r2SCAN gives orthorhombic intermetallic Y₂IrCuGa₄ (space group Amm2, no. 38) a volume-normalized absorption cross section of a small nanosphere in water (400–700 nm) of 15 μm²/μm³ and a volume-normalized absorption cross section of a small nanosphere in water (700–1350 nm) of 5.3 μm²/μm³.
r2SCAN predicts that Zr2Cu2Al (space group Cmmm) has a volume-normalized absorption cross section of a small nanosphere in water (400–700 nm) of 18 μm²/μm³ and a volume-normalized absorption cross section of a small nanosphere in water (700–1350 nm) of 5.3 μm²/μm³.
r2SCAN gives tetragonal scandium iridium gallium boride (Sc₂Ir₅GaB₂) (space group P4/mbm, no. 127) a volume-normalized absorption cross section of a small nanosphere in water (400–700 nm) of 9.8 μm²/μm³ and a volume-normalized absorption cross section of a small nanosphere in water (700–1350 nm) of 4.0 μm²/μm³.
r2SCAN predicts that Ba2Ca3Si7 (space group P-62m) has a volume-normalized absorption cross section of a small nanosphere in water (400–700 nm) of 10 μm²/μm³ and a volume-normalized absorption cross section of a small nanosphere in water (700–1350 nm) of 6.7 μm²/μm³.
r2SCAN predicts that tetragonal intermetallic Sr₂MgPt₄Zn₃ (space group P4̄m2, no. 115) has a volume-normalized absorption cross section of a small nanosphere in water (400–700 nm) of 22 μm²/μm³ and a volume-normalized absorption cross section of a small nanosphere in water (700–1350 nm) of 4.9 μm²/μm³.
r2SCAN gives tetragonal intermetallic MoPd₃Cu₂ (space group P4/mmm, no. 123) a volume-normalized absorption cross section of a small nanosphere in water (400–700 nm) of 12 μm²/μm³ and a volume-normalized absorption cross section of a small nanosphere in water (700–1350 nm) of 3.8 μm²/μm³.
r2SCAN predicts that hexagonal intermetallic YZrRh (space group P6̄2m, no. 189) has a volume-normalized absorption cross section of a small nanosphere in water (400–700 nm) of 14 μm²/μm³ and a volume-normalized absorption cross section of a small nanosphere in water (700–1350 nm) of 6.3 μm²/μm³.
r2SCAN predicts that orthorhombic intermetallic ZrNb₂Ga (space group Cmcm, no. 63) has a volume-normalized absorption cross section of a small nanosphere in water (400–700 nm) of 15 μm²/μm³ and a volume-normalized absorption cross section of a small nanosphere in water (700–1350 nm) of 4.5 μm²/μm³.
r2SCAN predicts that tetragonal intermetallic CaY₄Rh₅ (space group P4/mmm, no. 123) has a volume-normalized absorption cross section of a small nanosphere in water (400–700 nm) of 26 μm²/μm³ and a volume-normalized absorption cross section of a small nanosphere in water (700–1350 nm) of 6.0 μm²/μm³.
r2SCAN predicts that IrCuGa4 (space group I41/amd) has a volume-normalized absorption cross section of a small nanosphere in water (400–700 nm) of 20 μm²/μm³ and a volume-normalized absorption cross section of a small nanosphere in water (700–1350 nm) of 2.4 μm²/μm³.
r2SCAN gives cubic intermetallic ScTaFe₂ (space group Fm3̄m, no. 225) a volume-normalized absorption cross section of a small nanosphere in water (400–700 nm) of 9.1 μm²/μm³ and a volume-normalized absorption cross section of a small nanosphere in water (700–1350 nm) of 4.5 μm²/μm³.
r2SCAN predicts that monoclinic lanthanum cobalt carbide (LaCoC) (space group P2₁/c, no. 14) has a volume-normalized absorption cross section of a small nanosphere in water (400–700 nm) of 13 μm²/μm³ and a volume-normalized absorption cross section of a small nanosphere in water (700–1350 nm) of 3.2 μm²/μm³.
r²SCAN+rVV10 predicts that trigonal La₃TeS₂ (space group P3̄m1, no. 164) has a volume-normalized absorption cross section of a small nanosphere in water (400–700 nm) of 30 μm²/μm³ and a volume-normalized absorption cross section of a small nanosphere in water (700–1350 nm) of 15 μm²/μm³.
r2SCAN gives orthorhombic intermetallic WMoRh₂ (space group Pmm2, no. 25) a volume-normalized absorption cross section of a small nanosphere in water (400–700 nm) of 7.4 μm²/μm³ and a volume-normalized absorption cross section of a small nanosphere in water (700–1350 nm) of 4.3 μm²/μm³.
r2SCAN gives hexagonal V₄C₂PS (space group P6̄m2, no. 187) a volume-normalized absorption cross section of a small nanosphere in water (400–700 nm) of 16 μm²/μm³ and a volume-normalized absorption cross section of a small nanosphere in water (700–1350 nm) of 6.1 μm²/μm³.
r2SCAN gives monoclinic intermetallic Cu₂Au₂Zn₇ (space group C2/m, no. 12) a volume-normalized absorption cross section of a small nanosphere in water (400–700 nm) of 12 μm²/μm³ and a volume-normalized absorption cross section of a small nanosphere in water (700–1350 nm) of 3.6 μm²/μm³.